Calculations on P on N's site next to a vacancy of Ga in wurtzite GaN (space group P63mc) (charge -3, atom: N with 3 Ga at 1.84 to 1.85 Å, 2.2 Å from the defect) with PBEsol ΔSCF on r2SCAN geometries (remark: such values missed their lab check) yield a N 1s core-level binding energy shift from the defect-free crystal of -2.47 eV.
With PBEsol ΔSCF on r2SCAN+rVV10 geometries, we obtain for a surface Hf atom (bonded to 5 O, and to S of the adsorbate; 1.7 Å below the adsorbate-free surface's top heavy atom) beside reacted EtSH (split into C2H5S (on Hf) and H (on O)) on HfO2 (amorphous, bare surface) (surface coverage 0.84 nm⁻²) (remark: its lab check passed, but had no case like this; one small patch, and a learned potential made the glass; other products may be lower; less sure for a transition metal in a compound) a hafnium 4f7/2 core-electron binding energy shift (ΔCEBE) from the same level in the substrate of -0.19 eV.